Calculated properties

According to r2SCAN, Sc4NbRu5 in P4/mmm (remark: metallic, and in good metals electrons carry most of the heat) has an electronic thermal conductivity from the Wiedemann–Franz law at 300 K of 110 W/mK, a Pugh's ratio B/G of 2.26, a longitudinal sound velocity of 5.81 km/s, a vt of 3.06 km/s, an average sound velocity of 3.42 km/s, a θ_Debye of 403 K and an amorphous limit of the lattice thermal conductivity of 1.0 W/mK. At the r2SCAN level, YCuSi in P-6m2 (remark: metallic, and in good metals electrons carry most of the heat) shows an electronic thermal conductivity at 300 K from the Wiedemann–Franz law (PBEsol) of 23 W/mK, a Pugh's ratio B/G of 1.75, a longitudinal sound velocity of 5.84 km/s, a vt of 3.33 km/s, an average sound velocity of 3.70 km/s, a θ_Debye of 414 K and an amorphous limit of the lattice thermal conductivity of 0.98 W/mK. According to r2SCAN, ErNi4P2 in P4_2/mnm (remark: metallic, and in good metals electrons carry most of the heat) has an electronic thermal conductivity at 300 K from the Wiedemann–Franz law (PBEsol) of 18 W/mK, a Pugh's ratio B/G of 2.20, a longitudinal sound velocity of 5.85 km/s, a vt of 3.11 km/s, an average sound velocity of 3.48 km/s, a θ_Debye of 446 K and an amorphous limit of the lattice thermal conductivity of 1.2 W/mK. At the r2SCAN level, MgZr4N5 in I4/m (remark: metallic, and in good metals electrons carry most of the heat) shows an electronic thermal conductivity at 300 K from the Wiedemann–Franz law (PBEsol) of 47 W/mK, a Pugh's ratio B/G of 1.45, a longitudinal sound velocity of 8.48 km/s, a vt of 5.08 km/s, an average sound velocity of 5.62 km/s, a θ_Debye of 736 K and an amorphous limit of the lattice thermal conductivity of 2.0 W/mK. At the r2SCAN level, AuBe5-type ZrCu5 (remark: metallic, and in good metals electrons carry most of the heat) shows an electronic thermal conductivity from the Wiedemann–Franz law at 300 K of 23 W/mK, a Pugh's ratio B/G of 2.37, a longitudinal sound velocity of 5.33 km/s, a vt of 2.77 km/s, an average sound velocity of 3.10 km/s, a θ_Debye of 390 K and an amorphous limit of the lattice thermal conductivity of 1.1 W/mK. According to r2SCAN, CaFe4Al8 in I4/mmm (remark: metallic, and in good metals electrons carry most of the heat) has an electronic thermal conductivity at 300 K from the Wiedemann–Franz law (PBEsol) of 32 W/mK, a Pugh's ratio B/G of 1.27, a longitudinal sound velocity of 7.15 km/s, a vt of 4.43 km/s, an average sound velocity of 4.89 km/s, a θ_Debye of 592 K and an amorphous limit of the lattice thermal conductivity of 1.5 W/mK. According to r2SCAN, NbVP in Pnma (remark: metallic, and in good metals electrons carry most of the heat) has an electronic thermal conductivity from the Wiedemann–Franz law at 300 K of 20 W/mK, a Pugh's ratio B/G of 1.89, a longitudinal sound velocity of 7.46 km/s, a vt of 4.15 km/s, an average sound velocity of 4.62 km/s, a θ_Debye of 572 K and an amorphous limit of the lattice thermal conductivity of 1.5 W/mK. At the r2SCAN+rVV10 level, BaCaPtAl in R3m (remark: metallic, and in good metals electrons carry most of the heat) shows an electronic thermal conductivity at 300 K from the Wiedemann–Franz law (r2SCAN) of 9.6 W/mK, a Pugh's ratio B/G of 4.85, a longitudinal sound velocity of 2.53 km/s, a vt of 1.02 km/s, an average sound velocity of 1.15 km/s, a θ_Debye of 107 K and an amorphous limit of the lattice thermal conductivity of 0.25 W/mK.